DFT results

1. Fe3Co2Pt4 (C2/m), (001) surface, 15.0 Å film: PBEsol vacuum work function 4.4 eV
2. Sc4In3N7 (No. 44), oxygen on the nitrogen site (site 3 of 7), 1 in every 14 substituted: MS-PBEl (remark: doubtful: it includes the strain energy of another functional's geometry) substitutional energy -2.3 eV
3. YCuO3 (No. 57), zinc on the copper site, 1 in every 8 substituted: r²SCAN total magnetic moment per cell 1 μ_B, largest atomic spin magnetic moment 0.195 μ_B
4. Mo5Si3 (C2/c), C substituting for Si (next to 8 Mo and 2 Si), 1 in 12: PBEsol density of electronic states g(E) within roughly 0.4 eV on either side of the Fermi level 0.684 states/eV per atom
5. MgAs3P (No. 7): PBEsol G_Hill 28.10 GPa, modulus of elasticity (Hill average) 71.23 GPa, maximum phonon frequency at Γ (simulation cell) 373.4 cm-1, ΔE_mix vs. P21/c MgP4 and P21/c MgAs4 21.77 meV per atom, isotropic Poisson ratio (VRH) 0.267, polycrystalline longitudinal elastic wave velocity v_l 4.588 km s⁻¹
6. Ga2Al2Te3Se3 (P1): PBEsol volume per atom 27 Å³/atom
7. Fe3Si4 (No. 12): SevenNet-l3i5 (machine-learned potential) (remark: without LO-TO splitting) highest-frequency Γ mode without LO–TO splitting 465 cm-1
8. Ga2In3BAsSb5 (Pmm2): PET-OMAD-S (machine-learned potential) B_0 51 GPa
9. Mo2CoB2 (Immm): MS-PBEl (remark: doubtful: it includes the strain energy of another functional's geometry) formation energy per atom -0.5 eV atom⁻¹
10. ScAgCuIn (F-43m), (110) surface, 6.9 Å film: PBEsol vacuum work function 4.2 eV
11. Sr3MoO6 (R-3), La substituting for Sr, 1 in 12: DD-RSH-CAM (remark: doubtful) calculated largest gap near E_F 3.231 eV
12. α-cristobalite SiO2 (No. 92), lead on the silicon site, 1 in every 8 substituted: PBE0 calculated energy of the lowest unoccupied state relative to the highest occupied state 5.093 eV
13. YScAu2Ge2 (P3m1), (11-20) surface, 6.5 Å film: PBEsol density of electronic states g(E) within roughly 0.2 eV on either side of the Fermi level 0.682 states/eV per atom
14. YGe2NbO8 (I-4m2), Si substituting for Ge (site 1 of 2), 1 in 8: HSE06 calculated largest gap near E_F 4.483 eV, calculated energy of the lowest unoccupied state relative to the highest occupied state 4.483 eV
15. SrLaY2Co (No. 123), neutral strontium monovacancy, 30-atom supercell: r²SCAN density of electronic states g(E) within roughly 0.4 eV on either side of the Fermi level 1.090 states/eV per atom
16. Pb4Sn2S2Te3Se (Cm): SevenNet-l3i5 (machine-learned potential) formation energy per atom -0.4 eV atom⁻¹